DFT results

Within HSE06, an As vacancy near the interface of pseudomorphic In0.5Ga0.5P on GaAs(001) (7.7 Å into the GaAs from interface 1, at a site bonded to 4 Ga) (remark: one site in one model; this method missed its lab check) is found to have a Fermi contact coupling of 69Ga at the atom carrying the most spin, charge state 0 of 1856.4 MHz. An N atom (bonded to 2 C and Hf; one of 2 alike) of intact adsorbed Hf(NEtMe)4 on bare Al(111) (coverage 0.69 per nm²) was studied in PBEsol ΔSCF on r2SCAN+rVV10 geometries (remark: not checked against measurements; the hole is probably overscreened in this small cell), where its core-level N 1s binding-energy shift (relative to N bonded to 2 C and Hf in gaseous Hf(NEtMe)4, after adding the adsorbate-free surface's work function) equals -0.08 eV. Within r2SCAN, layered hexagonal AlN co-doped with 8.33 cat% Ca and 8.33 cat% Hf, held flat (clamped to the wurtzite phase's (0001) plane at -1% biaxial strain, one quasi-random Al40Ca4Hf4N48 cell) (remark: not checked against measurements) is found to have an energy referenced to the wurtzite film of 440.1 meV per formula unit. The H–Mg complex (H_{i}–Mg_{Al}) in α-Al2O3 [R-3c] (net spin 0 μB at charge 0 and 1 μB at charge -1, in a metastable form at charge 0) was studied in DD-r2SCAN (remark: one charge is never the lowest (negative U)), where its ΔQ (0/-1) equals 2.23 amu^½ Å and its largest atom displacement on changing charge state, 0/-1 equals 1.03 angstrom. An O atom (neighbours Ga at 1.81 Å (which has 4 O), Ga at 1.90 Å (3 O), Zn at 1.96 Å (4 O); 3.1 Å from the defect) at an O vacancy (charge 0; the missing O was bonded to 3 Ga; nearest metals Ga at 1.5 Å, Ga at 1.5 Å, Ga at 2.4 Å, Ga at 2.9 Å and Ga at 3.3 Å) in gallium zinc oxide (amorphous, 5 Ga per 1 Zn) was studied in LAK with a full core hole on r2SCAN geometries (remark: such values missed their lab check; a learned potential made the glass), where its chemical shift of the O K absorption edge onset vs. the same atom with the defect absent equals -0.49 eV and its shift of the intensity-weighted mean energy of the O K-edge absorption vs. the same atom with the defect absent equals 0.09 eV. Within r2SCAN+rVV10, an O atom (in C3CoO3; bonded to C, and to Ti of the surface; O-C 1.18 Å, O-surface Ti 2.43 Å) of reacted Co(CO)3(NO) (split into C3CoO3 (on Si and Ti), N (on Si and Ti) and O (on Si and Ti)) on bare, unpassivated (001) surface of the C54 polymorph of TiSi2 (coverage 0.64 per nm²) (remark: the thin slab distorts; the surface is metastable, as it has a lower form; other products may be lower) is found to have a z coordinate relative to the highest non-hydrogen atom of the slab without adsorbate of 2.4 angstrom. Within HSE06, an Ar interstitial defect (Ar_{i}) in GaAl7N8 [Cm] (an ordered alloy) (remark: the carriers may be the host's own; a lower state may be missing; a charge may not be stable; this method missed its lab check on levels) is found to have a full width at half maximum of the emission band at 300 K for electron capture at charge +1 of 0.76 eV. Within HSE06, oxygen vacancy (V_O) in the vicinity of the Al2SiO5/GaN(0001) interface (3.3 Å into the amorphous Al2SiO5 from interface 2, the N face, (000-1), of GaN against Al2SiO5, at a site bonded to 1 Al + 1 Si) (remark: one site in one model; one charge is only metastable; a nearby site is lower; a lower state of another sort isn't counted; includes a wider rearrangement of the stack; a lower structure may be missing; this method missed its lab check; includes rebonding) is found to have a vertical charge transition level above the GaN VBM (charge +1 → +2) of 0.34 eV, a Franck-Condon shift in the final state of the +1 → +2 charge transition of 3.16 eV and a ΔQ (+2/+1) of 22.9 amu^½ Å. gaseous PdCp2⁻ (doublet, rearranged, anion of: bis(cyclopentadienyl)palladium) was studied in ωB97X-D3(BJ), where its zero-point energy equals 4.453 eV. Within harmonic transition-state theory on r2SCAN+rVV10//rev-vdW-DF2, the surface reaction SiHF_ads → SiH_ads + F_ads on single-crystal Ir(100) (remark: the same calculation in rev-vdW-DF2 missed its lab check on barriers) is found to have a decadic logarithm of the forward rate coefficient in s⁻¹ at 200 °C of -1.8, a decadic logarithm of the forward rate coefficient in s⁻¹ at 300 °C of 0.7, a decadic logarithm of the forward rate coefficient in s⁻¹ at 400 °C of 2.4 and a log₁₀(k_−1/s⁻¹), reverse step, per site with θ = 1 for each reacting adsorbate, T = 300 °C of 1.0. Within r2SCAN, an O atom (bonded to 1 Ga and 3 Zn; 3.72 Å from the defect) at interstitial H (charge +1; as a hydroxyl; nearest metals Zn at 2.3 Å, Zn at 2.5 Å, Ga at 2.6 Å, Zn at 2.8 Å and Ga at 2.9 Å) in gallium zinc oxide (amorphous, 1 Ga per 2 Zn) (remark: such values missed their lab check; a learned potential made the glass; includes a lasting rearrangement of the glass; the sign means little, as η is near 1) is found to have a ¹⁷O quadrupolar coupling constant C_Q of 2.41 MHz and an EFG asymmetry parameter η of 1. SiHCl3* on Si-terminated tetragonal MoSi2(112) with I* preadsorbed at 5.6 nm⁻² (1.24 nm² cell) was studied in rev-vdW-DF2 (remark: the surface itself rearranges; the search may have missed a lower arrangement of the layer), where its largest Cl-Si bond length inside the adsorbate equals 2.05 angstrom and its r(Si–H) within the adsorbate equals 1.48 angstrom. Within PBEsol on r2SCAN geometries, a Sc substitutional on Ru (ScRu) in RuTi [Pm-3m] (remark: not checked against measurements; may not be converged with the cell's size) is found to have a heat of solution of scandium (references: bulk Sc and bulk Ru) of 2.52 eV. Within r2SCAN, the Ti–Mg complex (TiZr–MgZr) in monoclinic ZrO2 [P2_1/c] (charge 0) is found to have a net atomic charge from Bader analysis for one O atom 0.7 Å from the center of the defect of -1.21 e, a net atomic charge from Bader analysis for one O atom 2.3 Å from the center of the defect of -1.25 e, a Bader charge on a single O atom at 2.4 Å from the defect centre, the lower of 2 distinct values there of -1.39 e, a partial charge q from Bader analysis of one O atom 2.4 Å away from the defect center, the higher in signed value of 2 types there of -1.23 e, a net atomic charge from Bader analysis for one O atom 2.8 Å from the center of the defect of -0.75 e and a net atomic charge from Bader analysis for one O atom 2.9 Å from the center of the defect of -1.38 e. Within PBEsol ΔSCF on r2SCAN+rVV10 geometries, an F atom (in F3Si; bonded to Si; one of 2 alike) of reacted SiF4 (split into F3Si (on Hf and O) and F (on Hf)) on clean m-HfO2(001) (coverage 0.95 per nm²) (remark: its lab check passed, but had no case like this; the surface is metastable, as it has a lower form; other products may be lower) is found to have a F 1s binding energy (referenced to the vacuum level of the adsorbate-free surface, calibrated to one measured line) of 693.10 eV. Al/Ru-terminated RuAl(110) with an adlayer of P atoms (1.01 nm² cell) was studied in rev-vdW-DF2 (remark: at best metastable in rev-vdW-DF2), where its φ (coverage 16.8 nm⁻²) equals 4.69 eV and its layer-averaged Bader charge of the adsorbates at a surface density of 16.8 nm⁻² equals -0.16 e. Within PBEsol, the band of the C-H stretch of CH2 bonded to three Ru (the higher in wavenumber of 2 such; one mode per cell) at the reacting site after the step Me* → CH2* + H* (earlier: Me is adsorbed alone) on adsorbate-free Ru(0001) (1.0 nm² cell) (remark: the product may have lower forms) is found to have an average bond length for the stretching mode of 1.107 angstrom. Within RPBE//r2SCAN+rVV10, the hydroxylated (001) surface of anatase TiO2, carrying 4.7 terminal OH per nm², with 4.7 HF per nm² adsorbed (1.28 nm² cell) (remark: a rebuilt layer, which a real surface needn't reach) is found to have a modification-induced vacuum level shift, measured against the potential deep inside the slab of -0.74 eV. Within r2SCAN, BN in the cubic F-43m structure with 1.56% of the B atoms replaced by Mg (1.3×10²¹ cm⁻³) (periodic array of neutral dopants, at the undoped r2SCAN lattice, site symmetry -43m) (remark: not checked against measurements) is found to have an avg. NN bond length at the Mg atom of 1.822 angstrom, an off-site displacement of the magnesium atom of 0.00 angstrom, a supercell magnetic moment per dopant atom of 0.97 μB and a mean nearest-neighbour distance at the substitution site in the pristine host of 1.563 angstrom. Within HSE06, Zn_Si close to the interface of the a-SiO2/a-InGaZnO4 heterostructure, model no. 2 (1.6 Å into the amorphous SiO2 from interface 2, at a site bonded to 4 O) (remark: one site in one model; a metastable level; includes a wider rearrangement of the stack; not converged with the cell's size; this method missed its lab check) is found to have a trap energy ET − EV for the -1/-2 transition, with respect to the a-SiO2 valence band of 1.76 eV and a (-1/-2) charge transition level below the CBM of amorphous SiO2 of 5.72 eV. Within LDA, a bilayer of boron phosphide on WSSe (Se-W-S from the bottom) in AbA Cb stacking (sites lettered from the bottom, anions in capitals, strained to a common lattice) (remark: not checked against measurements) is found to have a VB edge position relative to E_vac on the upper side of -5.376 eV and an E_CBM − E_vac (top side) of -4.562 eV. the reactant complex of the gas-phase abstraction SiH(N(CH3)2)3 + Cl → SiH(N(CH2)(CH3))(N(CH3)2)2 + HCl (doublet) was studied in r2SCAN-D4//ωB97X-D3(BJ) (remark: not checked against measurements), where its H − H(separated reactants) at 298 K equals -112.2 kJ/mol. Cd on Ga's site next to interstitial Ga in wurtzite GaN [P63mc] (charge +1, spin 1/2, about Cs symmetry, nucleus: N with 4 Ga at 1.94 to 1.95 Å, 5.01 Å from the atom with the most spin, mean of 2 alike) was studied in r2SCAN on HSE06 geometries (remark: this charge is never the stable one), where its CQ(¹⁴N) equals 0.22 MHz and its net spin within the atom's Voronoi cell equals 0.010 electrons. the PtSSe/ZrS2 heterobilayer (PtSSe on top, ordered Se-Pt-S from the bottom) at the midpoint between the AbC AcB and AbC BaC stackings (sites lettered from the bottom, anions in capitals, strained to a common lattice) was studied in LDA (remark: not checked against measurements), where its energy difference relative to the AbC AcB stacking configuration equals 26.09 meV per unit cell, its d_int (distance between the layers' facing atomic planes) equals 2.979 angstrom and its electrostatic potential difference (vacuum above minus vacuum below) equals -608.0 mV. The etch step F2(g) → F (on a further Si) + F (on the site's neighbour Ge and the site's own Si), with the surface's Ge-Si (the named bond) parted (the first reaction of F2 near the Si-Ge back bond of (*Ge)(*Si)(*SiF)SiF; Ge in place of one of the site's Si neighbours) on (2×1) Si(100) with one fluorine atom chemisorbed on each atom of the surface dimers (1.18 nm² cell) was studied in HSE06-D3(BJ)//r2SCAN+rVV10 (remark: its k-points omit Γ, so the gap may be too wide), where its calculated gap between the highest occupied and lowest unoccupied levels of the thin slab before reaction, including surface states equals 1.88 eV, its pre-reaction highest occupied energy level of the slab with respect to vacuum equals -7.11 eV, its energy of the lowest unoccupied state of the initial slab, referenced to vacuum equals -5.23 eV and its calculated Eg of the thin slab with adsorbed products, surface states included equals 1.55 eV. S migration by the vacancy mechanism in C [Fd-3m] (path: the lowest for long-range travel, on C's site, paired with a vacancy of C, charge 0) was studied in r2SCAN (remark: this method missed its lab check), where its pressure derivative of the migration barrier, dE_m/dP equals 5.2 Å³, its strain derivative of the migration barrier for biaxial strain in the (001) plane (tensile positive), minimum over orientations equals -420 meV/%, its biaxial strain sensitivity of the activation energy for migration, (001) plane, tension positive, signed maximum over orientations equals 62 meV/%, its (∂Em/∂ε)_min over orientations, uniaxial stress along [110], tension positive equals -286 meV/% and its maximum strain derivative of the migration barrier over orientations, uniaxial stress along [110] (tensile strain positive) equals 271 meV/%. Within r2SCAN+rVV10, one Ca atom on free-standing pristine monolayer 1H-MoSe2 (where it lands) is found to have an electrons lost by Ca according to Bader charge analysis of 1.11 e and a nearest-neighbor Ca–Se distance of 2.85 angstrom. the reaction Ni(acac)2* → Ni(CH3C(O)CC(CH3)O)(acac)* + H* on Al/Ni-terminated NiAl(110) precovered with 4.9 C2H5 per nm² (1.64 nm² cell, acac: acetylacetonate) was studied in r2SCAN+rVV10//rev-vdW-DF2 (remark: the same calculation in rev-vdW-DF2 missed its lab check on clean surfaces' barriers), where its activation energy from the adsorbed reactant equals 1.92 eV and its ETS − E(gas-phase reactant) equals 1.11 eV. An O atom (bonded to 1 In, 1 Ga and 1 Zn; 3.55 Å from the defect) at an O vacancy (charge +2; the missing O was bonded to 3 In and 1 Zn; nearest metals Zn at 2.0 Å, In at 2.2 Å, In at 2.6 Å, Zn at 2.8 Å and In at 3.2 Å) in amorphous InGaZnO_x (In/Ga/Zn molar ratio 2/1/2) was studied in LAK on r2SCAN geometries (remark: such values missed their lab check; a learned potential made the glass), where its ¹⁷O quadrupolar coupling constant C_Q equals 4.08 MHz. the reaction Hf(CH3O)(MeCp)(CH3)* → Hf(CH3O)(MeCp)* + CH3* on Si-terminated HfSi(210) (axes b < c < a) was studied in optB88-vdW//rev-vdW-DF2 (remark: this method puts whole depositions too far uphill), where its energy of reaction with all species adsorbed separately equals 0.64 eV. Ga-doped polar orthorhombic ZrO2 (Pca2₁) with Ga on 6.25% of cation sites and charge-compensating vacancies on 1.56% of O sites (clamped to the polar phase's (001) plane at -2% biaxial strain, in its own lowest orientation, one quasi-random Zr30Ga2O63 cell) was studied in LDA (remark: not checked against measurements), where its pseudocubic short-axis length equals 4.907 angstrom, its intermediate axis length of the pseudocubic unit cell equals 5.093 angstrom and its largest pseudocubic lattice parameter equals 5.220 angstrom. An Al atom (bonded to 4 O at 1.72 to 1.84 Å; bonded to the added O; 1.0 Å into the amorphous Al2O3 from the interface) at an As dangling bond (backed by one Al, one Ga and one In) with O in place of the As (charge 0; 0.7 Å into the In0.5Ga0.5As from the interface) in a stack of Al2O3/As-terminated In0.5Ga0.5As(001) was studied in r2SCAN ΔSCF on HSE06 geometries (remark: atoms' shifts narrowly missed their lab check; one small model of the interface; the alloy is an ordered stand-in; the frozen core made Al's shifts 12% off in test molecules), where its EB(Al 2p, with defect) − EB(Al 2p, same atom without defect) equals -0.21 eV.